DFT results

r2SCAN predicts that Ge4SSe3 (Pc) has a me* of 0.24 m0.

LDA predicts that Cs3O8Ta (I-42m) (biaxially strained by +3% in the (110) plane) has a me* of 1.10 m0.

PBE+D3(BJ) predicts that antimony telluride (Pnma) has a me* of 0.20 m0.

PBEsol gives GeSi2N4 (P21/m) (-1% biaxial strain in the (010) plane) (remark: doubtful) a me* of 0.48 m0.

PBEsol predicts that ScCu2InO4 (C2/m) (-1.5% uniaxial strain along [001]) has a me* of 0.51 m0.

PBE predicts that Hf2O9Pb3Sn (P4/mmm) has a me* of 0.30 m0.

PBE+D3(BJ) predicts that Hf3S5Se (P3m1) has a me* of 0.54 m0.

PBE gives InN8Sc7 (P2/m) (uniaxial [001] strain of -3.6%, laterally clamped) (remark: doubtful: the gap is so narrow that the bands may be inverted) a me* of 0.24 m0.

r2SCAN gives MoO12W3 (I4mm) (at p = 12 GPa) (remark: doubtful) a me* of 0.26 m0.

PBE gives C2SiTi (Cm) (at p = 6 GPa) (remark: doubtful) a me* of 1.62 m0.

LDA predicts that InN3ScY (Cm) has a me* of 0.35 m0.

PBE+D4 predicts that Al3GaInP5 (Imm2) (biaxially strained by +1.2% in the (010) plane) has a me* of 0.37 m0.

PBE gives CaO6PbTiZr (Pm) ((010)-plane biaxial strain: +3%, cell clamped out of plane) (remark: doubtful) a me* of 1.09 m0.

r2SCAN predicts that Tl3AsO3 (R3m) has a me* of 0.66 m0.

PBEsol predicts that O6PtSr4 (R-3c) (-2% uniaxial deformation along [1-100]) (remark: doubtful) has a me* of 2.11 m0.

r2SCAN gives TiSiO4 (P-3m1) (on the lattice of GeSiO4) a me* of 1.16 m0.

PBE+rVV10L predicts that c-zirconia has a me* of 0.81 m0.

PBE gives Cd4MgS5 (I-4m2) a me* of 0.17 m0.

PBE predicts that Ge4Si3Sn (P-4m2) (+0.8% uniaxial deformation along [001]) (remark: doubtful: the gap is so narrow that the bands may be inverted) has a me* of 0.14 m0.

revTPSS gives gamma-Ge3N4 (Fd-3m) a me* of 0.17 m0.

PBE predicts that NaAsF4 (R-3m) (remark: doubtful) has a me* of 1.76 m0.

PBEsol gives P2SrZn2 (P-3m1) (+3% shear deformation between [11-20] and [0001]) (remark: doubtful) a me* of 0.32 m0.

vdW-DF-cx predicts that CdO8W2Zn (P2) (biaxially strained by -3% in the (001) plane) (remark: doubtful) has a me* of 2.25 m0.

PBEsol gives HfO6Sr2Zr (P4/mcc) a me* of 0.67 m0.